First-principles data

FeClO2 (P2/c) by r2SCAN+U → nearest neighbours (Cl–O) 1.96 Å, nearest neighbours (Fe–O) 2.06 Å
calcium manganese rhodium phosphide (Ca2MnRh4P3) (P-4m2) by r2SCAN → nearest neighbours (Rh–P) 2.28 Å, nearest neighbours (Mn–Rh) 2.43 Å, nearest neighbours (Ca–Rh) 3.07 Å
Sr3In3Al2 intermetallic (Cmcm) by r2SCAN → nearest neighbours (In–Al) 2.85 Å, nearest neighbours (Sr–In) 3.41 Å
titanium cobalt boride (Ti3Co5B2) (P4/mbm) by r2SCAN → nearest neighbours (Co–B) 2.05 Å, nearest neighbours (Ti–B) 2.47 Å, nearest neighbours (Ti–Co) 2.47 Å
C16H40CuN14 (I4/m) by r2SCAN+rVV10 → nearest neighbours (C–H) 1.09 Å, nearest neighbours (N–N) 1.16 Å, nearest neighbours (C–N) 1.52 Å, nearest neighbours (Cu–N) 1.97 Å
europium platinum hydride (Eu2PtH4) (I4/mmm) by r2SCAN → nearest neighbours (Pt–H) 1.66 Å, nearest neighbours (Eu–H) 2.37 Å
In3PaSn2Te6 (C2/m) by r2SCAN+rVV10 → nearest neighbours (Pa–Te) 3.01 Å, nearest neighbours (Sn–Te) 3.16 Å, nearest neighbours (In–Te) 3.28 Å
yttrium ruthenium arsenide (YRu6As4) (P-6m2) by r2SCAN → nearest neighbours (Ru–As) 2.41 Å, nearest neighbours (Y–As) 3.02 Å
Lu2NiGeO6 (R-3) by r2SCAN+U → nearest neighbours (Ge–O) 1.88 Å, nearest neighbours (Ni–O) 2.06 Å, nearest neighbours (Lu–O) 2.17 Å
lanthanum rhodium selenide (La2RhSe) (Cmcm) by r2SCAN+rVV10 → nearest neighbours (La–Rh) 2.85 Å, nearest neighbours (La–Se) 3.05 Å
Sc4Cd3Al (P4/mmm) by r2SCAN → nearest neighbours (Sc–Al) 2.96 Å, nearest neighbours (Sc–Cd) 3.03 Å
URu3B2 (P6/mmm) by r2SCAN → nearest neighbours (Ru–B) 2.17 Å, nearest neighbours (U–U) 2.98 Å